Calculated properties

compound, symmetry, system, functional, remark, result
MgO (magnesium monoxide), -, "Os_{Mg}, overall spin moment 2 μB when the defect charge is +2, 1 μB when it is +1", HSE, -, configuration-coordinate difference ΔQ between the q = +2 and q = +1 equilibrium geometries 1.04 amu^½ Å; largest shift in atomic position between the relaxed +2 and +1 charge states 0.10 Å
monoclinic HfO2, P21/c, "Sr on Hf's site next to Ta on Hf's site, charge 0, spin 1/2, about C1 symmetry, nucleus: Hf with 7 O at 2.03 to 2.27 Å, 3.89 Å from the atom with the most spin", HSE, the isotropic part lacks core polarization, principal component of A(¹⁷⁷Hf) with the smallest absolute value 3.31 MHz; ¹⁷⁷Hf principal hyperfine coupling constant (middle by magnitude) 3.40 MHz; ¹⁷⁷Hf A-tensor eigenvalue of largest magnitude 12.5 MHz
vitreous GeSe₂, -, "one NH3 molecule, at the bottleneck in one periodic cell, closest contact 2.45 Å between H of the gas and Se of the glass, opening centred 2.56 Å from the nearest atom of the undisturbed structure", r2SCAN on r2SCAN+rVV10 geometries, not checked against measurements; a learned potential made the glass; a lower path may be missing, "activation energy for permeation, from the gas phase to the top of the easiest path through the glass 0.39 eV; activation energy for diffusion, from the most stable site to the top of the easiest path through the glass 0.79 eV"
rutile tin(IV) oxide, -, "Zn_{Sn}-Zn_{Sn} pair, charge -3, spin 1/2, about Cs symmetry, nucleus: O with 1 Sn at 2.10 Å and 2 Zn at 2.15 to 2.21 Å, with the most spin", HSE, -, isotropic hyperfine parameter a for ¹⁷O -48.2 MHz; anisotropic part b of the ¹⁷O hyperfine interaction (A∥ = a_iso + 2b) -136 MHz; CQ(¹⁷O) -14.7 MHz; η_EFG 0.34; Voronoi atomic spin population ρ 0.946 electrons; PAW-sphere s spin population of the atom 0.013 electrons
zircon (ZrSiO₄), -, Cr_{Si}, DD-RSH-CAM, less sure for a partly filled d or f shell; this method missed its lab check, trap level Et − Ev (-/2-) 6.29 eV; trap depth Ec − Et (-/2-) 1.71 eV
diffusion of the interstitial H along the coincidence interface of RhAl(110) with O-terminated α-quartz SiO2(0001), -, "coincidence-site match of 10:6 surface cells, θ = 0°, SiO₂ strain 0.9%, -1.1%", GGA-PBEsol, "the same calculation in r2SCAN missed its lab check; an idealized interface; metastable, as the host can rebuild around the defect", "migration energy along [001] 1.00 eV; migration energy along [11̄0] 1.10 eV; lowest-direction migration energy relative to bulk 0.65 eV; migration barrier in the easiest direction minus the bulk's, plus the segregation energy -1.34 eV"
near-interfacial P atom occupying one Si site in a stack of SiO₂ on the polar planes of 4H-SiC, -, "2.3 Å into the amorphous SiO2 from interface 2, the C face, (000-1), of 4H-SiC against SiO2, at a site bonded to 1 C + 3 O", HSE, one site in one model; its depth differs with its charge; this method missed its lab check, effective correlation energy U for defect charge q = 0 -1.93 eV
a-InGaZnO (In:Ga:Zn = 1:3:6), -, "O atom (bonded to 2 Ga and 1 Zn at 1.84 to 1.95 Å) (the higher in coupling of 2 such), undefected host, quenched structure no. 8", LAK on r2SCAN geometries, such values missed their lab check; a learned potential made the glass, NQCC C_Q for ¹⁷O 4.29 MHz